{"compound": "Sc₄Bi₃", "space_group": "No. 220", "method": "r²SCAN+rVV10", "average atomic basin volume of scandium from Bader analysis [Å^3]": 13.8, "average atomic basin volume of bismuth from Bader analysis [Å^3]": 39.8}
{"compound": "NH₄La(SO₄)₂", "space_group": "No. 11", "method": "r2SCAN", "average atomic basin volume of nitrogen from Bader analysis [Å^3]": 14.6, "average atomic basin volume of hydrogen from Bader analysis [Å^3]": 2.8, "average atomic basin volume of lanthanum from Bader analysis [Å^3]": 17.9, "average atomic basin volume of sulfur from Bader analysis [Å^3]": 3.4, "average atomic basin volume of oxygen from Bader analysis [Å^3]": 15.8}
{"compound": "Sc₃Zn₇Ga₄", "space_group": "No. 12", "method": "r2SCAN", "average atomic basin volume of scandium from Bader analysis [Å^3]": 12.1, "average atomic basin volume of zinc from Bader analysis [Å^3]": 16.3, "average atomic basin volume of gallium from Bader analysis [Å^3]": 19.4}
{"compound": "PtCu₃Zn₆", "space_group": "No. 11", "method": "r2SCAN", "average atomic basin volume of platinum from Bader analysis [Å^3]": 18.9, "average atomic basin volume of copper from Bader analysis [Å^3]": 12.9, "average atomic basin volume of zinc from Bader analysis [Å^3]": 12.4}
{"compound": "ScCuAl", "space_group": "No. 189", "method": "r2SCAN", "average atomic basin volume of scandium from Bader analysis [Å^3]": 11.4, "average atomic basin volume of copper from Bader analysis [Å^3]": 23.9, "average atomic basin volume of aluminum from Bader analysis [Å^3]": 14.2}
{"compound": "SnAs₂O₄", "space_group": "No. 14", "method": "r2SCAN", "average atomic basin volume of tin from Bader analysis [Å^3]": 23.4, "average atomic basin volume of arsenic from Bader analysis [Å^3]": 18.1, "average atomic basin volume of oxygen from Bader analysis [Å^3]": 14.7}
{"compound": "NiPtBi₆", "space_group": "No. 12", "method": "r²SCAN+rVV10", "average atomic basin volume of nickel from Bader analysis [Å^3]": 14.9, "average atomic basin volume of platinum from Bader analysis [Å^3]": 24.6, "average atomic basin volume of bismuth from Bader analysis [Å^3]": 31.1}
{"compound": "GeTe", "space_group": "No. 156", "method": "r²SCAN+rVV10", "average atomic basin volume of germanium from Bader analysis [Å^3]": 25.5, "average atomic basin volume of tellurium from Bader analysis [Å^3]": 36.3}
{"compound": "AgGaGeO₄", "space_group": "No. 82", "method": "r2SCAN", "average atomic basin volume of silver from Bader analysis [Å^3]": 20.9, "average atomic basin volume of gallium from Bader analysis [Å^3]": 9.0, "average atomic basin volume of germanium from Bader analysis [Å^3]": 7.5, "average atomic basin volume of oxygen from Bader analysis [Å^3]": 16.0}
{"compound": "LaTiO₃", "space_group": "No. 167", "method": "r²SCAN+U", "average atomic basin volume of lanthanum from Bader analysis [Å^3]": 17.8, "average atomic basin volume of titanium from Bader analysis [Å^3]": 7.7, "average atomic basin volume of oxygen from Bader analysis [Å^3]": 12.3}
{"compound": "NaUO(PO₄)", "space_group": "No. 15", "method": "r²SCAN+U", "average atomic basin volume of sodium from Bader analysis [Å^3]": 9.8, "average atomic basin volume of uranium from Bader analysis [Å^3]": 17.6, "average atomic basin volume of phosphorus from Bader analysis [Å^3]": 2.9, "average atomic basin volume of oxygen from Bader analysis [Å^3]": 17.5}
{"compound": "La3AgAu3", "space_group": "Imm2", "method": "r2SCAN", "average atomic basin volume of lanthanum from Bader analysis [Å^3]": 23.7, "average atomic basin volume of silver from Bader analysis [Å^3]": 25.0, "average atomic basin volume of gold from Bader analysis [Å^3]": 30.7}
{"compound": "AgAlCr4Se8", "space_group": "F-43m", "method": "r2SCAN", "average atomic basin volume of silver from Bader analysis [Å^3]": 22.2, "average atomic basin volume of aluminum from Bader analysis [Å^3]": 7.1, "average atomic basin volume of chromium from Bader analysis [Å^3]": 10.9, "average atomic basin volume of selenium from Bader analysis [Å^3]": 28.5}
{"compound": "Ba₂Ga₇Ge", "space_group": "No. 115", "method": "r2SCAN", "average atomic basin volume of barium from Bader analysis [Å^3]": 26.1, "average atomic basin volume of gallium from Bader analysis [Å^3]": 21.3, "average atomic basin volume of germanium from Bader analysis [Å^3]": 23.7}
{"compound": "ordered YSe₀.₇₅S₀.₂₅", "space_group": "No. 65", "method": "r2SCAN", "average atomic basin volume of yttrium from Bader analysis [Å^3]": 16.0, "average atomic basin volume of selenium from Bader analysis [Å^3]": 31.6, "average atomic basin volume of sulfur from Bader analysis [Å^3]": 27.5}
{"compound": "CrPSe₂S₂", "space_group": "No. 12", "method": "r²SCAN+rVV10", "average atomic basin volume of chromium from Bader analysis [Å^3]": 10.4, "average atomic basin volume of phosphorus from Bader analysis [Å^3]": 12.2, "average atomic basin volume of selenium from Bader analysis [Å^3]": 27.2, "average atomic basin volume of sulfur from Bader analysis [Å^3]": 27.2}